At the TM level, Ag substituting for Al in Fe3Al (Fm-3m) (1 in 8) shows a DOS near E_F (about ±0.4 eV) of 0.916 states/eV per atom, a spin polarisation in the vicinity of the Fermi level of -40.57 %, a total spin moment per cell of 50.08 μ_B and a maximum local spin moment of 2.367 μ_B.